Computed values

At the r²SCAN+rVV10 level, rhombohedral Sr<sub>2</sub>NI [R-3m, no. 166] shows a bulk modulus of 48 GPa.